DFT results

Compound	Space group	System	expt.	Functional	Remark	Result
zinc-blende HgSe	#216	-	density = 8.25 g/cm³ (300 K)	LDA	doubtful	density 8.295 g/cm³
Cs₂TlAuBr₆	#225	-	-	PBE	-	density of states within about 0.2 eV of the Fermi level 0.341 states/eV per atom
orthorhombic tridymite (SiO2)	C2221	+1.5% biaxial strain in the (001) plane	-	non-SCC DFTB (tight binding)	-	energy relative to the unstrained cell 1.476 meV/atom; mean in-plane stress, positive in tension 1.133 GPa
Zr₂HfO₆	#71	-	-	PBEsol	-	volume 10.7 Å³/atom
V2Ru21B6	Fm-3m	-	-	PBE	-	largest spin moment on one atom 0.000 μB
Sc₂MnO₃S	#187	-	-	PBEsol	-	net moment 0.67 μB/atom
HfZrCl₈	#2	-	-	PBE+D3(BJ)	doubtful	mean electron mass 4.90 m_e
SnGe3Te4	Cm	-1.5% biaxial strain in the (001) plane	-	r2SCAN	-	mean electron mass 0.20 m_e